## Ge6Si5C3 (space group Cm), B substituting for C (next to 4 Ge), 1 in 6
HSE06 results
substitutional energy: -1.01 eV

## Ti2Mo2N3 (space group I4/mmm), (100) surface, 8.4 Å film
PBEsol results
work function: 3.47 eV

## Cd5PbS6 (space group C2/m, monoclinic)
PBEsol results
remark: doubtful
total (electronic + ionic) dielectric constant: 40.1

## NiSiO3 (space group C2/c, monoclinic)
DD-RSH-CAM results
theoretical widest DOS gap near the Fermi level EF: 6.912 eV
theoretical energy of the lowest unoccupied state relative to the highest occupied state: 6.912 eV
highest spin moment of any atom: 1.861 Bohr magnetons